SrSiO3 in P-1, no. 2, carbon-for-oxygen substitution, Wyckoff site 2i, x = 0.44, y = 0.69, z = 0.86 | r2SCAN with HSE06 band edges | (3+/4+) charge transition level above the VBM 0.57 eV
BaAgAs in P63/mmc, interstitial H | DD-RSH-CAM (remark: further charges may be stable) | (1-/1+) charge transition level above the VBM 0.03 eV | (1-/1+) charge transition level below the CBM 0.67 eV
Cu2HfSe3 in C2/m, Cu on Hf's site | DD-RSH-CAM | (2-/1-) charge transition level above the VBM 0.62 eV | (2-/1-) charge transition level below the CBM 0.85 eV | (3-/2-) charge transition level above the VBM 1.39 eV | (3-/2-) charge transition level below the CBM 0.07 eV
Sr7GeN6 in Pbcn, no. 60, nitrogen interstitial | r2SCAN with HSE06 band edges (remark: further charges may be stable) | (1+/3+) charge transition level above the VBM 0.12 eV
B-Ta2O5, vanadium-for-tantalum substitution | DD-RSH-CAM | (3+/4+) charge transition level above the VBM 1.18 eV | (3+/4+) charge transition level below the CBM 4.54 eV | (2+/3+) charge transition level above the VBM 1.41 eV | (2+/3+) charge transition level below the CBM 4.31 eV | (0/2+) charge transition level above the VBM 1.88 eV | (0/2+) charge transition level below the CBM 3.84 eV
Y3AlO6 in Cmc2_1, no. 36, aluminum interstitial | r2SCAN with HSE06 band edges (remark: further charges may be stable) | (1+/3+) charge transition level above the VBM 4.07 eV | (1+/3+) charge transition level below the CBM 2.00 eV | (0/1+) charge transition level above the VBM 5.25 eV | (0/1+) charge transition level below the CBM 0.83 eV | (1-/0) charge transition level above the VBM 5.40 eV | (1-/0) charge transition level below the CBM 0.68 eV
BaCu2GeSe4 in P3121, Cr on Cu's site | DD-RSH-CAM | (0/1+) charge transition level above the VBM 1.31 eV | (0/1+) charge transition level below the CBM 0.83 eV
hexagonal antiperovskite Ba3SbN, oxygen-for-nitrogen substitution | r2SCAN+rVV10 with HSE06 band edges (remark: further charges may be stable) | (0/1+) charge transition level above the VBM 1.43 eV | (0/1+) charge transition level below the CBM 0.01 eV